YSc$_2$InN$_4$ (space group R3m, No. 160), neutral vacancy on the Y sublattice, supercell size: 32 atoms, reference: pure elements by DFT (LDA) (remark: doubtful: it includes the strain energy of another functional's geometry) → energy of formation 8.86 eV
GeBi2Te4, neutral Te-on-Bi antisite in a sheet, under +1% of biaxial strain in its plane, 28-atom cell, from the pure elements by PW91 (remark: doubtful: it includes the strain energy of another functional's geometry) → energy of formation 1.44 eV
Nb6InSn (space group Pm-3), neutral Sn vacancy, 32-atom cell, from the pure elements by DFT (PBE) → energy of formation 4.08 eV
TiW$_2$NbSi$_4$ (space group Pmm2, No. 25), neutral vacancy on the W sublattice (next to 6 Si, 4 Ti and 2 W), supercell size: 32 atoms, reference: pure elements by PET-MAD-S 1.6 (machine-learned potential) → energy of formation 1.49 eV
SnSSe (space group Imma), neutral Sn-on-Se antisite, 24-atom cell, from the pure elements by DFT (r2SCAN) → energy of formation 1.58 eV
Ti$_2$Mo$_2$CN (space group I$\bar{4}$m2, No. 119), neutral vacancy on the Mo sublattice, supercell size: 30 atoms, reference: pure elements by DFT (r2SCAN) (remark: doubtful: it includes the strain energy of another functional's geometry) → energy of formation 2.06 eV
TiSnS3Se (space group P3m1), neutral Sn interstitial, 24-atom cell, from the pure elements by PBE+D3(BJ) (remark: doubtful: the cells may differ in a second way, such as a distortion that only some of them made, so their differences needn't come from the stated change) → energy of formation 0.04 eV
ordered Hf$_{0.5}$Zr$_{0.5}$O$_2$ (space group P$\bar{4}$m2, No. 115), neutral Hf-on-Zr antisite, supercell size: 24 atoms, reference: pure elements by PET-OMat-S (machine-learned potential) → energy of formation -0.27 eV
Ir$_4$ZnAlB$_4$ (space group C2/m, No. 12), neutral H interstitial defect, supercell size: 30 atoms, reference: pure elements by PW91 (remark: doubtful: it includes the strain energy of another functional's geometry) → energy of formation 1.08 eV
HgBa2CuO4 (space group P4/mmm), neutral O interstitial, 32-atom cell, from the pure elements by DFT (PBE) (remark: doubtful: it includes the strain energy of another functional's geometry) → energy of formation -0.55 eV
ZrTaCN (space group P3m1), neutral C-on-N antisite, 36-atom cell, from the pure elements by PET-MAD-S 1.6 (machine-learned potential) → energy of formation 1.88 eV
HfTa$_2$Si$_6$ (space group C222, No. 21), neutral Ta-on-Hf antisite, supercell size: 36 atoms, reference: pure elements by PET-OMat-S (machine-learned potential) → energy of formation -0.08 eV
BiSbSeTe$_2$ (space group R3m, No. 160), neutral Te interstitial, supercell size: 35 atoms, reference: pure elements by PET-MAD-S 1.6+D3(BJ) (machine-learned potential) → energy of formation 1.98 eV
SnGeSi$_4$N$_8$ (space group R3m, No. 160), neutral vacancy on the N sublattice (next to 3 Si and 1 Sn), supercell size: 28 atoms, reference: pure elements by DFT (PBE) → energy of formation 2.65 eV
ScCdAlO$_4$ (space group R3m, No. 160), neutral Cd-on-Sc antisite, supercell size: 28 atoms, reference: pure elements by DFT (PBEsol) → energy of formation 8.09 eV
ScSi$_2$TaO$_8$ (space group I$\bar{4}$m2, No. 119), neutral vacancy on the O sublattice (site 2 of 2), supercell size: 36 atoms, reference: pure elements by rSCAN (remark: doubtful: it includes the strain energy of another functional's geometry) → energy of formation 5.93 eV
Ge$_3$C (space group P3m1, No. 156), neutral Ge interstitial, Ge-rich case, periodic cell with 32 atoms by DFT (PBEsol) (remark: doubtful: it includes the strain energy of another functional's geometry) → energy of formation 2.14 eV
GeSiCSn (space group P3m1, No. 156), neutral Sn-on-Ge antisite, supercell size: 36 atoms, reference: pure elements by PET-MAD-S 1.6 (machine-learned potential) → energy of formation 1.08 eV
rhombohedral graphite (C) (space group R-3m), neutral Li interstitial, under -0.75% of biaxial strain in the (0001) plane, 32-atom cell, from the pure elements by DFT (r2SCAN) (remark: doubtful: it includes the strain energy of another functional's geometry) → energy of formation 0.08 eV
ordered W$_{0.5}$Mo$_{0.5}$O$_3$ (space group P4mm, No. 99), neutral vacancy on the W sublattice, supercell size: 32 atoms, reference: pure elements by DFT (r2SCAN) (remark: doubtful: it includes the strain energy of another functional's geometry) → energy of formation 18.10 eV
Hf2Si (space group I4/mcm), neutral Si vacancy, 24-atom cell, Si-rich by RPBE (remark: doubtful: it includes the strain energy of another functional's geometry) → energy of formation 3.15 eV
Cu$_2$Al$_3$ (space group P$\bar{3}$m1, No. 164), neutral O interstitial defect, Al-rich case, periodic cell with 30 atoms by AM05 (remark: doubtful: it includes the strain energy of another functional's geometry) → energy of formation -2.57 eV
SnBiSbSe$_4$ (space group R3m, No. 160), neutral Sn-on-Bi antisite, supercell size: 28 atoms, reference: pure elements by rev-vdW-DF2 → energy of formation 0.08 eV
wurtzite SiGe (space group P63mc), neutral Si-on-Ge antisite, 48-atom cell, Ge-rich by DFT (r2SCAN) (remark: doubtful: it includes the strain energy of another functional's geometry) → energy of formation -0.09 eV
W$_2$MoGe$_2$Si$_4$ (space group Fmm2, No. 42), neutral Ge-on-Si antisite (next to 1 Ge, 3 Mo, 4 Si and 2 W), supercell size: 27 atoms, reference: pure elements by DFT (r2SCAN) → energy of formation 0.64 eV
Al2Se3 (space group Cc), neutral He interstitial, 30-atom cell, Se-rich by PET-OMat-S (machine-learned potential) → energy of formation 0.50 eV
Al$_3$PAs$_2$ (space group Imm2, No. 44), neutral P interstitial, supercell size: 54 atoms, reference: pure elements by DFT (PBEsol) (remark: doubtful) → energy of formation 2.96 eV
CdBe$_4$S$_3$Se$_2$ (space group Cm, No. 8), neutral vacancy on the Be sublattice (site 2 of 4), supercell size: 30 atoms, reference: pure elements by DFT (PBEsol) (remark: doubtful) → energy of formation 3.68 eV
WS$_2$ (space group P6$_3$/mmc, No. 194), neutral H interstitial defect, S-rich case, periodic cell with 24 atoms by PBE+D3(BJ) → energy of formation 1.67 eV
ordered Sc$_{0.5}$Al$_{0.5}$N (space group R$\bar{3}$m, No. 166), neutral N interstitial, supercell size: 32 atoms, reference: pure elements by TPSS (remark: doubtful: it includes the strain energy of another functional's geometry) → energy of formation 3.88 eV
ordered Ga$_{0.5}$Al$_{1.5}$O$_3$ (space group R3, No. 146), neutral vacancy on the O sublattice (site 1 of 2), supercell size: 40 atoms, reference: pure elements by DFT (PBE) (remark: doubtful: it includes the strain energy of another functional's geometry) → energy of formation 5.21 eV
Si$_3$CSn$_2$ (space group P3m1, No. 156), neutral Si interstitial, supercell size: 24 atoms, reference: pure elements by DFT (PBEsol) → energy of formation 2.24 eV